Simulation summary

1. CuBe2BS4 (Pmn21), temperature: 300: Boltzmann equation in the hybrid HSE06 average lattice thermal conductivity at 300 K (HSE06) 17.4 W/m-K, lattice contribution to the thermal conductivity at 300 K, minimized over direction (Boltzmann equation, HSE06 hybrid functional) 16.28 W/m-K, max/min LTC anisotropy at 300 K (DFT-HSE06 + BTE) 1.19, phonon ⟨Γ/ω⟩ at 300 K (HSE06, BTE) 0.88 %, ratio of coherences' conductivity κC to total lattice thermal conductivity at 300 K (Boltzmann equation, HSE06) 1.35 %
2. AgVO3 (R3c): r2SCAN+U E_f -1.65 eV atom⁻¹